When a Ni atom occupying a Rh lattice site in a sheet of RhAlCl₆ (substituted fraction x = 1/4) is calculated with HSEsol, the ionization potential (IP) is 7.9 eV.
We ran r2SCAN on a rhombohedral AuCoS₂(112̄0) slab in R3̄m (10.0-Å-thick slab) and found that its ionization potential (IP) is 5.8 eV.
When a two-dimensional (2D) nanosheet of rhombohedral ordered GaSe₀.₅S₀.₅ in R3m (1L) is calculated with LDA (remark: doubtful), the ionization potential (IP) is 6.3 eV.
We ran HISS on a neutral vacant Te site (site 7 of 9) in a sheet of Bi₃InSb₂Te₉ (supercell of 30 atoms) and found that its ionization potential (IP) is 5.2 eV.